DFT results

At the HSEsol level, Bi<sub>10</sub>Ge<sub>4</sub>O<sub>23</sub> [P1, no. 1] shows a cell volume per atom of 15.0 Å³ per atom.

According to hybrid DFT (HSE06), Al<sub>10</sub>BeGa<sub>2</sub>O<sub>24</sub>Zn<sub>5</sub> [C2, no. 5] (carriers: electrons) has a minimum eigenvalue of the electron effective mass tensor at the HSE06 level of 0.37 mₑ, a HSE06 conduction-band effective mass in the heavy-mass direction of 0.40 mₑ, an assured DOS mass m<sub>d</sub>* for electrons from HSE06 of 0.38 mₑ, a HSE06 minimum direct CB1–CB2 splitting near the CBM of 1.3 eV and a minimum vertical separation between the two lowest conduction bands near the CBM (HSE06, up to 5 eV) of 1.30 eV.